crystal, symmetry, case, functional, result
Ni₈Sn₂Sb, "Immm, #71", -, DFT (LDA), density of states within about 0.4 eV of the Fermi energy 0.821 states/eV per atom
V₃Ag₂, "Fmmm, #69", -, SOGGA, density of states within about 0.4 eV of the Fermi energy 0.850 states/eV per atom
ZrCoPt₂, "I4/mmm, #139", "neutral Zr-on-Pt antisite, 36-site supercell", DFT-r2SCAN, density of states within about 0.4 eV of the Fermi energy 0.496 states/eV per atom; near-E_F spin polarization -23.33 %; net magnetic moment of the simulation cell (spin only) 13.15 μB; largest atomic spin magnetic moment 1.880 μB
PdNi₂Se₂, "C2/m, #12", "Al-on-Ni substitution, 1/16 substitution", DFT-PBEsol, density of states within about 0.4 eV of the Fermi energy 0.700 states/eV per atom